Calculated properties

crystal & symmetry & system & functional & (+/2+) double donor level above the valence band [eV] & (+/2+) double donor level below the conduction band [eV] & (0/+) donor level above the valence band [eV] & (0/+) donor level below the conduction band [eV] & (−/0) acceptor level above the valence band [eV] & (−/0) acceptor level below the conduction band [eV] \\
\hline
AlTaO4 & C2/m & interstitial Ta & DD-RSH-CAM & 5.17 & 2.30 & 5.77 & 1.70 & 6.12 & 1.34 \\